4H-SiC (P63mc) with Tl on 1.56% of the C sites (7.6×10²⁰ cm⁻³), periodic array of neutral dopants, site beside 4 Si (hexagonal), at the undoped r2SCAN lattice, site symmetry 3m, no spin-orbit coupling by LAK on r2SCAN geometries (remark: not checked against measurements; another form is close in energy, and other methods may prefer it; one dopant per cell can't show mixed charge states) => ratio of free-carrier concentration in the host bands to dopant concentration 0.00